We ran HSE06+D3 on (OF2)(CF4) (space group Cmm2) and found that its theoretical band gap Eg is 6.60 eV.
When Ba2Pd (space group P4/mmm) is calculated with DFT (PBEsol), the volumetric mass density is 5.11 g/cm3 and the N(EF) is 0.69 per eV per atom.
We ran phonons at Γ and the response to a field (r2SCAN) on YScTe2Se2 (space group C2/c) (temperature: 600, bands: hse06, carriers: electrons, doping: 19) and found that its relative permittivity εr (static, AMSET input) is 22.4 and its effective polar phonon energy is 22 meV.
When La3GaN4 (space group Pmc21) is calculated with DFT (r2SCAN), the heat of formation is -1.25 eV per atom.